Q: What does HSE06 give for Mg2H3(BH4) (space group C2)?
A: The net spin moment is 0.00 Bohr magnetons per atom.

Task: estimate the r2SCAN result for Os2TiSi (space group Fm-3m).
Answer: mass per unit volume 14.02 g/cc, formation energy with respect to competing phases -73 meV per atom, E_coh per atom 7.10 eV per atom and D(EF) 0.01 per eV per atom

Task: estimate the PBE result for Sr2MnPtO6 (space group Fm-3m).
Answer: mass per unit volume 7.13 g/cc, formation energy with respect to competing phases 154 meV per atom, E_coh per atom 4.93 eV per atom and D(EF) 0.39 per eV per atom

Q: What does r2SCAN+rVV10 give for sodium thiophosphate (space group P-43m)?
A: The net spin moment is 0.00 Bohr magnetons per atom.

Task: estimate the r2SCAN+rVV10 result for CuC6N2H8Cl (space group C2/c).
Answer: calculated band gap of the free-standing monolayer 1.50 eV

Q: What does r2SCAN give for PaOsB4 (space group Cmmm)?
A: The ΔHf is -0.61 eV per atom.

Task: estimate the r2SCAN+U result for Mg4FeO5 (space group P-1).
Answer: mass per unit volume 4.08 g/cc and formation energy with respect to competing phases 10 meV per atom

Q: What does r2SCAN+U give for FeF5 (space group I4/m)?
A: The maximum on-site magnetic moment is 2.75 Bohr magnetons, the magnetisation μ0M is 0.55 T, the Fermi-level spin polarization magnitude is 90 % and the energy of the lowest non-ferromagnetic order relative to the ferromagnetic state is 5 meV per magnetic atom.

Q: What does r2SCAN give for CaRh2P2 (space group I4/mmm)?
A: The net spin moment is 0.00 Bohr magnetons per atom.

Q: What does r2SCAN give for YBC (space group Cmcm)?
A: The calculated bandgap is 0.00 eV.

Task: estimate the r2SCAN result for Pt3SbSe5 (space group R3).
Answer: cell volume per atom 21.6 Å^3/atom

Q: What does r2SCAN give for Cs2Al2Sn3O10 (space group C2/m)?
A: The bulk modulus K is 129 GPa.

Q: What does r2SCAN give for Cs3AuSn2 (space group R3)?
A: The calculated lowest direct bandgap is 1.40 eV.

Task: estimate the PBE result for D019 V3Sn.
Answer: net spin moment 0.00 Bohr magnetons per atom

Q: What does r2SCAN give for Cs2LiP (space group Cmcm)?
A: The net spin moment is 0.00 Bohr magnetons per atom.

Task: estimate the r2SCAN+rVV10 result for KTaN2 (space group I-42d).
Answer: net spin moment 0.00 Bohr magnetons per atom